Calculated properties

Tl2ReCl2Br4 (No. 12), (0 0 1) face, 11.8 Å thin film; DFT (PBEsol) (remark: not the ground state); E_vac − E_CBM: 4.97 eV
sulvanite-type copper tantalum telluride, P incorporated on the Te sublattice, on 1 of 16 sublattice sites; WC; theoretical largest energy gap near the Fermi level: 0.967 eV; theoretical E_LUMO − E_HOMO: 0.000 eV
ordered ZnSe0.5Te0.5 (No. 121); Stillinger-Weber (force field); V/N: 25.6 Å^3/atom
Fr2ThI6 (P-3m1), (0001) surface, 13.7 Å film; hybrid DFT (HSE06); mean nearest-neighbor separation: 3.303 angstrom; geometric slab thickness excluding atomic radii: 10.76 angstrom; separation of the closest pair of atoms: 3.055 angstrom
K2PtSb2 (Cmcm), (010) surface, 14.5 Å film; HISS; E_vac − E_CBM: 1.78 eV
Sn3ZnO4 (tin zinc oxide) (No. 38), 2D slab, 2L; HISS; theoretical E_gap: 2.24 eV
Mg2AgAlSe4 (magnesium silver aluminum selenide) (No. 121), (1 0 0) face, 11.9 Å thin film; DFT (PBEsol); E_vac − E_VBM: 5.93 eV
Fe3Te8 (iron telluride) (No. 148), Cr incorporated on the Fe sublattice, on 1 of 9 sublattice sites; DFT (r2SCAN); a-axis lattice constant: 9.265 angstrom; length of lattice vector c: 11.07 angstrom; ⟨d⟩ from the doped site to its 6 NNs: 2.747 angstrom; ΔV/V (per-atom volumes): 1.509 %
Ag3Cu4 (R3), neutral Cu vacancy (site 2 of 2), 28-atom cell; DFT (r2SCAN); D(E) averaged from about 0.4 eV below to about 0.4 eV above EF: 0.277 states/eV per atom
1T-platinum diselenide (No. 164), 2D slab, 1 monolayer; DFT (LDA); cleaving energy: 0.39 J/m2
Li4CaSb2 (lithium calcium antimonide) (No. 166), (11-20) face, 9.3 Å thin film; hybrid DFT (HSE06); E_vac − E_CBM: 2.66 eV
Ir-Co compound IrCo (No. 187), (11-20) face, 4.0 Å thin film; r2SCAN+rVV10 (remark: doubtful: the cell isn't fully relaxed); D(E) averaged from about 0.2 eV below to about 0.2 eV above EF: 1.031 states/eV per atom; electron spin polarization in an energy window around EF: -22.44 %; maximum spin magnetic moment on a single atom: 2.264 μ_B